Calculated properties

beta-trisilicon tetranitride in P6₃/m, No. 176, substitutional chromium on the silicon site, spin magnetic moments of 2 and 3 μB in charge states 0 and -1, respectively by r²SCAN (remark: such values missed their lab check) => relaxation energy (charge 0, from the geometry of charge -1) 0.80 eV, Huang Rhys factor (charge 0, from the geometry of charge -1) 12, effective phonon energy (charge 0, along the 0/-1 configuration coordinate) 59 meV, relaxation energy (charge -1, from the geometry of charge 0) 0.80 eV, Huang Rhys factor (charge -1, from the geometry of charge 0) 12, effective phonon energy (charge -1, along the 0/-1 configuration coordinate) 58 meV
ferroelectric orthorhombic hafnium(IV) oxide, substitutional tantalum on the hafnium site, spin magnetic moments of 2 and 1 μB in charge states -1 and -2, respectively by r²SCAN (remark: one charge is never the lowest (negative U); from an extrapolated curve; such values missed their lab check) => relaxation energy (charge -2, from the geometry of charge -1) 1.85 eV, Huang Rhys factor (charge -2, from the geometry of charge -1) 75